MoCs2F5 in No. 123, (001) in-plane biaxial strain of -0.75% by HLE17 (remark: not the ground state) => largest spin moment on one atom 2.662 μB
ScNb2Mn3 in P4/mmm by HSE => net moment 1.17 μB per atom
AuSrBaO2I in No. 12 by GGA-PBEsol => bulk modulus 45 GPa
ZnCaGe in No. 194 by HSEsol => density of states within about 0.2 eV of the Fermi level 0.118 states/eV per atom
MgCu2SiSe4 in I-42m by PBEsol+D3(BJ)-ATM => mean electron mass 0.12 electron masses
SnIrMgLi in No. 216 by HSE => theoretical band gap 0.00 eV
Fe6BSi2 in P-62m by GGA-PBEsol => density of states within about 0.4 eV of the Fermi level 0.705 states/eV per atom, spin polarisation near the Fermi level -39.54 %, shear modulus (Hill average) 99.91 GPa, Young's modulus (Hill average) 260.6 GPa, elastic constant C11 356.0 GPa, elastic constant C12 185.0 GPa
Y2LuAlS6 in R3, on the lattice of Y2ScAlS6 by GGA-PBEsol => static permittivity 16.2